Within r2SCAN, monoclinic NaCuP₆O₁₆ in C2/m is found to have a mean electron mass of 0.67 electron masses.
Within r2SCAN, a ruthenium substitutional on cobalt (site 2 of 10) in trigonal intermetallic Co₁₀NiCu in P3m1 (x_Ru = 10%) is found to have a density of states within about 0.4 eV of the Fermi level of 0.788 states/eV per atom, a spin polarisation near the Fermi level of -52.45 %, a net spin moment of the cell of 16.71 μB and a largest spin moment on one atom of 1.973 μB.
TiHfZr7 in P-6m2 was studied in PBEsol, where its energy of formation equals 0.01 eV per atom.
thortveitite-type In₂Ge₂O₇ in C2/m was studied in GW (G₀W₀@r2SCAN), where its computed widest gap near the Fermi level equals 4.032 eV and its computed gap between filled and empty levels equals 4.032 eV. In experiments on In2Ge2O7 (C2/m), the band gap is 4.43 eV.
A (001)-oriented surface of orthorhombic TaRhP (tantalum rhodium phosphide) in Pnma (thickness t = 3.6 Å) was studied in vdW-DF2, where its density of states within about 0.2 eV of the Fermi level equals 0.788 states/eV per atom.
A lead substitutional on copper in monoclinic YCuW₂O₈ (yttrium copper tungsten oxide) in P2/c (on 1 of 4 sublattice sites) was studied in PBEsol+U, where its computed widest gap near the Fermi level equals 1.373 eV and its computed gap between filled and empty levels equals 0.000 eV.
the tetragonal Ag₃AsS₄(100) surface in I-42m (thickness t = 14.1 Å) was studied in LDA (remark: doubtful: it includes the strain energy of another functional's geometry), where its surface energy equals 0.52 J/m².
Within rev-vdW-DF2, monoclinic Mg₃Pb₃S₄Se₂ in C2 is found to have a computed widest gap near the Fermi level of 1.276 eV and a computed gap between filled and empty levels of 1.276 eV.